HSE06 gives the Si_Hf-N_i complex in monoclinic HfO2 (P21/c, #14) (charge +2, spin 1/2, about C1 symmetry, nucleus: Hf with 7 O at 2.01 to 2.31 Å, 3.18 Å from the atom with the most spin) (remark: the isotropic part lacks core polarization) a ¹⁷⁷Hf Fermi contact hyperfine interaction of 21.5 MHz and a ¹⁷⁷Hf dipolar HFC A_dip (A∥ = A_iso + 2A_dip) of 2.79 MHz.